First-principles data

Silicon at the gallium position (next to 1 As and 3 P) in InGa2PAs2 (P3m1, #156) (1 in 8) was studied in HSE06, where its computed widest gap near the Fermi level equals 0.225 eV and its computed gap between filled and empty levels equals 0.000 eV.